Calculated properties

Compound, Space group, Case, Theory, Surface energy [J/m²]
monoclinic TiMo, "P2_1/m, #11", "(0 0 1) facet, 15.2 Å film", PET-MAD-S 1.6 (machine-learned potential), 2.65